formula, space group, system, theory, remark, result
tetragonal NbP, No. 109, "self-supporting film (orientation (112), thickness 1.09 nm), [1-10] transport at 300 K, asymmetrically terminated film of 10 atomic planes, Nb-terminated top side decorated with ordered O adatoms at an areal density of 3.4 nm⁻², using atomic-sphere projection weights", r2SCAN, -, "ballistic conductance projected onto layer 6 from the top (P), normalised to the total 1.0 %; ballistic conductance projected onto layer 7 from the top (Nb), normalised to the total 12.9 %; ballistic conductance projected onto layer 8 from the top (P), normalised to the total 1.0 %; ballistic conductance projected onto layer 9 from the top (Nb), normalised to the total 36.5 %; ballistic conductance projected onto layer 10 from the top (P), normalised to the total 2.2 %"
ZrHfO4, No. 7, "W-La pair (W_Hf–La_Hf), polar orthorhombic phase, Hf and Zr in alternate (001) planes, charge +1, atom: Zr with 7 O at 2.01 to 2.30 Å, 3.5 Å from the defect", r2SCAN ΔSCF, "such values missed their lab check, which had only other elements", "EB(Zr 3d) − EB(Zr 3d, perfect crystal) 0.22 eV; initial-state Zr 3d binding-energy shift with respect to the pristine crystal 0.23 eV; ΔEB(Zr 3d) due to final-state effects (vs. the pristine host) -0.01 eV"
"Ca-Hf co-doped h-BN-like AlN (8.33% Ca, 8.33% Hf of cation sites), constrained to be planar", -, "-1% biaxial strain relative to the wurtzite phase's (0001) plane, one Al40Ca4Hf4N48 SQS cell", LDA, not checked against measurements, "energy difference from the wurtzite film, E − E_film(wurtzite) 400.0 meV per formula unit"
InSb (space group F-43m) doped with 9.0×10²⁰ cm⁻³ S occupying 6.25% of the Sb sublattice, -, "ordered neutral dopants, r2SCAN+rVV10 lattice parameters of the pristine host, spin-orbit coupling neglected", HSE06 on r2SCAN geometries, this method missed its lab check, "theoretical electron-induced band gap change in the pristine host (jellium model, equal carrier density) -0.036 eV"
polar orthorhombic HfO2, No. 29, "vacancy-Al pair (Va_O–Al_Hf), defect charge +2, S = 1/2, O position (4 × Hf, d_avg = 2.18 Å), ~C1 point symmetry", PBEsol on HSE06 geometries, the electron may be partly the host's own, total aluminum spin population -0.01 electrons; total hafnium spin population -0.01 electrons; total oxygen spin population 1.02 electrons
SiFCH3* → CH3* + SiF* on the Ni/Si-terminated NiSi(010) surface (b < a < c), -, -, harmonic transition-state theory on optB88-vdW//rev-vdW-DF2, the same calculation in rev-vdW-DF2 missed its lab check on barriers, base-10 logarithm of the forward reaction rate constant in s⁻¹ at 200 °C 5.3; base-10 logarithm of the forward reaction rate constant in s⁻¹ at 300 °C 6.5; base-10 logarithm of the forward reaction rate constant in s⁻¹ at 400 °C 7.3; base-10 logarithm of the per-site reverse rate constant in s⁻¹ at 300 °C and unit coverages 4.0
low quartz (SiO2), -, "Zr-B pair (Zr_Si–B_Si), charge 0, spin 1/2, about C1 symmetry, nucleus: B with 4 O at 1.40 to 1.49 Å, part of the defect, 1.48 Å from the atom with the most spin", r2SCAN on HSE06 geometries, in a test radical the isotropic part was over 25% off the all-electron value, ¹¹B Fermi contact term A_iso -22.1 MHz; dipolar hyperfine coupling T of ¹¹B (A∥ = a_iso + 2T) -2.66 MHz
hexagonal La2O3, P-3m1, "Hf on La's site next to Hf on La's site, charge -1, spin 1/2, about C1 symmetry, nucleus: La with 7 O at 2.29 to 2.66 Å, 6.62 Å from the atom with the most spin", HSE06, this charge is never the stable one; the cell is far too small for this state, atomic spin population (Voronoi partitioning) 0.004 electrons; atomic d spin population ρd (PAW sphere) 0.002 electrons; f component of the site's PAW-sphere spin magnetisation 0.001 electrons
the transition state for diffusion of H into the TiN(100) surface, -, "the most weakly bound atom of an adsorbed layer of 9.8 H atoms/nm² (7 per cell), with the others left on the surface, between its most stable site up to 2.15 Å deep and that 2.15 to 4.3 Å deep", rev-vdW-DF2, -, signed vertical distance of H above the clean slab's top atoms -3.50 Å; distance between H and the closest N atom 1.37 Å; distance between H and the closest Ti atom 1.78 Å; r(H···H) to the closest other H in the layer 4.70 Å; q_Bader(H) -0.10 e
WOF3 adsorbed on the silicon-terminated (112) face of tetragonal WSi2 already covered with 12.1 oxygen atoms per square nanometer, -, lateral cell area: 1.24 nm², rev-vdW-DF2, "the surface itself rearranges; the layer rearranges into a higher form than its reference, and a lower one may exist; may include a further rebuilding of the surface", Bader charge on the adsorbate (net) -1.24 e; ΔΦ_ads 0.16 eV; highest adsorbate normal-mode frequency (harmonic approximation) 746 cm-1
orthorhombic Mo2C, No. 60, Ir in an interstitial position, RPBE on r2SCAN geometries, "not checked against measurements; a lower, disordered structure isn't counted", heat of solution of Ir from bulk iridium 5.50 eV
parallel bilayer of H-WTe2 on HfS2 midway between AbC AbA and AbC BcB stacking, -, "site letters run upward, cations lowercase and anions uppercase, layers constrained to equal in-plane lattice constants", LDA, "not checked against measurements; rough, as the gap is nearly or fully closed", energy relative to AbC AbA stacking 26.96 meV per unit cell; interlayer distance between facing atomic planes 3.178 Å; dipole potential step (upper vacuum relative to lower vacuum) 507.6 mV
Na interstitial in a-Ru70Ta30, -, "inserted into the largest voids, then relaxed, average over sites", r2SCAN, not checked against measurements; a learned potential made the glass; some hops end in hardly any well; a lower path may be missing, saddle-point energy of the lowest-barrier hop relative to bulk Na 4.43 eV
3C-SiC, F-43m, "Au on C's site, charge +1, no free-carrier scattering, 1e20 defects/cm³, 300 K, relaxation-time approximation", r2SCAN + T-matrix and Boltzmann transport, "this method missed its lab check on dopants that give free carriers; the defect's scattering is probably a little low; rough, as its electronic state depends on the k-points", frequency below which phonons carry 50% of the heat 5.4 THz; cutoff phonon mean free path for 50% accumulation of κ_lat 110 nm
rutile TiO2, P42/mnm, "Ta on Ti's site, charge 0, spin 1/2, about C2v symmetry, nucleus: Ti with 6 O at 1.86 to 2.03 Å, 2.86 Å from the atom with the most spin, the higher in isotropic coupling's size of 2 such", DD-PBE0 on HSE06 geometries, "hardly checked against measurements for such a metal; the defect's images may have set the spin's place; the orbital term is left out, and may be large", A_dip(⁴⁷Ti) (A∥ = A_iso + 2A_dip) -1.48 MHz
cubic Al2Au, No. 225, "self-supporting film (orientation (110), thickness 2.97 nm), conduction along [001] at 300 K, 14 atomic planes thick", r2SCAN, not checked against measurements, Sharvin conductance per unit width with EF shifted by -0.2 eV 23.6 G₀/nm; Sharvin conductance per unit width with EF shifted by -0.1 eV 23.7 G₀/nm; Sharvin conductance per unit width with EF shifted by +0.1 eV 22.2 G₀/nm; Sharvin conductance per unit width with EF shifted by +0.2 eV 21.4 G₀/nm